Formula & System & Method & Remark & Hf 4f7/2 binding energy (referenced to the vacuum level of the adsorbate-free surface, calibrated to one measured line) [eV] \\
\hline
pristine (001) facet of m-HfO2 & surface Hf atom (bonded to 4 O, and to 2 F of the adsorbate; 0.8 Å below the adsorbate-free surface's top heavy atom) beside reacted SiF4 (split into F3Si (on Hf and O) and F (on Hf)), surface coverage 0.95 nm⁻² & r2SCAN ΔSCF on r2SCAN+rVV10 geometries & its lab check passed, but had no case like this; the surface is metastable, as it has a lower form; its calibration, in a metal, may not carry over; other products may be lower; less sure for a transition metal in a compound & 22.42 \\